Computed values

Q: What does PET-OMat-S (machine-learned potential) give for monoclinic strontium copper titanium selenide Sr₂Cu₂TiSe₅ [C2/m, No. 12]?
A: The lowest zone-center optical phonon frequency (negative if imaginary) is -74.29 cm^-1.

Q: What does optB88-vdW give for CSe2 [P-3m1]?
A: The average volume per atom is 18 Å³ per atom.

Task: estimate the PET-OMAD-S (machine-learned potential) result for rhombohedral intermetallic Pt₄Ag₃ [R3, No. 146].
Answer: elastic tensor component C44 46.92 GPa, ν_VRH 0.378, vL (polycrystal) 3.934 km s⁻¹, transverse elastic wave velocity in the polycrystal 1.743 km s⁻¹ and Debye characteristic temperature from elastic data 234.3 K

Q: What does HSE06 give for orthorhombic calcium chromate (CaCrO₄) [Imma, No. 74]?
A: The optical absorption threshold at 10 per micron is 4.097 eV, the reflectance at 589 nm is 13.04 %, the index of refraction n for 589 nm light is 2.131, the 589 nm extinction coefficient is 0.000, the index of refraction n for 193 nm light is 2.143 and the 193 nm extinction coefficient is 1.111.

Task: estimate the r2SCAN result for Mg2Hg3S2Te3 [R3m].
Answer: ρ 5.956 g cm⁻³, avg. NN distance rNN 2.658 angstrom, a 4.419 angstrom, c 54.28 angstrom and mean distance d_avg of the 4 nearest atoms from the Hg site 2.724 angstrom

Q: What does HSE06 give for monoclinic Rb₃K₃H₄Cl₂ [C2, No. 5]?
A: The formation energy from the elements is -0.8 eV per atom.

Q: What does r2SCAN give for orthorhombic intermetallic TaCu₃Al [Cmcm, No. 63]?
A: The formation energy from the elements is 0.0 eV per atom.

Q: What does PBEsol give for tetragonal intermetallic Zr₃RuZn₂ [P4/mmm, No. 123]?
A: The average volume per atom is 18 Å³ per atom.